DFT (r2SCAN) gives O₇Rh₂Sr₃ (space group I4/mmm, No. 139) a theoretical density of 6.16 g cm⁻³, a formation energy ΔEcp relative to the most competing phases of 36 meV atom⁻¹, a cohesion energy of 5.04 eV/atom and a DOS at EF of 0.39 per eV per atom. DFT-PBE predicts that SrMgZn (space group Pnma) has a theoretical density of 3.49 g cm⁻³, a formation energy ΔEcp relative to the most competing phases of 2 meV atom⁻¹, a cohesion energy of 1.58 eV/atom and a DOS at EF of 0.65 per eV per atom. DFT (r2SCAN) predicts that NiAl3 (space group Pnma) has a theoretical density of 4.05 g cm⁻³, a formation energy ΔEcp relative to the most competing phases of -12 meV atom⁻¹, a cohesion energy of 4.27 eV/atom and a DOS at EF of 0.26 per eV per atom. Experiment gives it a density of 3.957 g/cm³ (X-ray). DFT (r2SCAN) predicts that Lu5Ge3C (space group P63/mcm) has a theoretical density of 9.95 g cm⁻³, a formation energy ΔEcp relative to the most competing phases of -10 meV atom⁻¹, a cohesion energy of 5.38 eV/atom and a DOS at EF of 0.62 per eV per atom. DFT (r2SCAN) predicts that Au₃IrLu₄ (space group Pm, No. 6) (spin-restricted) has a theoretical density of 14.21 g cm⁻³, a cohesion energy of 5.29 eV/atom and a DOS at EF of 0.49 per eV per atom. DFT (r2SCAN) gives LaPtSb (space group P6₃mc, No. 186) a theoretical density of 9.87 g cm⁻³, a formation energy ΔEcp relative to the most competing phases of -98 meV atom⁻¹ and a DOS at EF of 0.21 per eV per atom. r2SCAN+U gives Mn₃O₁₀P₂ (space group P-1, No. 2) a theoretical density of 3.92 g cm⁻³. DFT (r2SCAN) predicts that B₂Ni (space group P6/mmm, No. 191) has a theoretical density of 5.66 g cm⁻³ and a cohesion energy of 5.53 eV/atom. r2SCAN+rVV10 predicts that Bi₆Ca₃Cl₈Te₂ (space group P-3m1, No. 164) (spin-restricted) has a theoretical density of 5.32 g cm⁻³ and a cohesion energy of 3.46 eV/atom. DFT (r2SCAN) predicts that B₂O₇Si₂ (space group C2, No. 5) (spin-restricted) has a theoretical density of 1.85 g cm⁻³ and a cohesion energy of 6.54 eV/atom. DFT (r2SCAN) gives BBeNi (space group Cmcm, No. 63) a theoretical density of 5.43 g cm⁻³, a cohesion energy of 5.05 eV/atom and a DOS at EF of 0.21 per eV per atom. r2SCAN+rVV10 gives K₂O₃Si (space group Cmcm, No. 63) a theoretical density of 2.63 g cm⁻³ and a cohesion energy of 5.09 eV/atom. Measurements on K2O3Si (orthorhombic) find a density of 2.417 g/cm³. DFT (r2SCAN) gives Co₆IrNi (space group Fm-3m, No. 225) a theoretical density of 10.96 g cm⁻³, a formation energy ΔEcp relative to the most competing phases of 24 meV atom⁻¹, a cohesion energy of 5.00 eV/atom and a DOS at EF of 0.75 per eV per atom. DFT (r2SCAN) gives GdCrNiB6 (space group Imm2) a theoretical density of 6.71 g cm⁻³, a formation energy ΔEcp relative to the most competing phases of 52 meV atom⁻¹, a cohesion energy of 5.95 eV/atom and a DOS at EF of 0.22 per eV per atom. DFT (r2SCAN) predicts that K3FeAs2 (space group Ibam) has a theoretical density of 2.95 g cm⁻³, a formation energy ΔEcp relative to the most competing phases of 20 meV atom⁻¹ and a cohesion energy of 2.60 eV/atom. DFT (r2SCAN) predicts that Ge₄Ir₄U₃ (space group P-4m2, No. 115) has a theoretical density of 13.86 g cm⁻³, a formation energy ΔEcp relative to the most competing phases of 58 meV atom⁻¹, a cohesion energy of 6.14 eV/atom and a DOS at EF of 0.59 per eV per atom. DFT (r2SCAN) predicts that Cl₄ErNa (space group P2/c, No. 13) has a theoretical density of 3.42 g cm⁻³ and a formation energy ΔEcp relative to the most competing phases of -3 meV atom⁻¹. DFT (r2SCAN) gives LiNa₂O₄V (space group Fdd2, No. 43) a theoretical density of 2.40 g cm⁻³ and a cohesion energy of 4.73 eV/atom. DFT-PBE gives RbMnVS4 (space group I-4) a theoretical density of 2.67 g cm⁻³ and a cohesion energy of 4.07 eV/atom. r2SCAN+U gives CsFeO2 (space group Fd-3m) a theoretical density of 4.71 g cm⁻³. optB86b-vdW gives PbBrF (space group P4/nmm) a theoretical density of 7.63 g cm⁻³ and a formation energy ΔEcp relative to the most competing phases of -37 meV atom⁻¹. DFT (r2SCAN) gives GeRh₃Y₂ (space group P6₃/mmc, No. 194) a theoretical density of 8.77 g cm⁻³, a formation energy ΔEcp relative to the most competing phases of 27 meV atom⁻¹, a cohesion energy of 5.64 eV/atom and a DOS at EF of 0.67 per eV per atom. DFT-PBE gives PtV₃ (space group Fm-3m, No. 225) a theoretical density of 10.41 g cm⁻³, a cohesion energy of 5.69 eV/atom and a DOS at EF of 1.36 per eV per atom. DFT (r2SCAN) gives ErPaO4 (space group P4/mmm) a theoretical density of 10.12 g cm⁻³.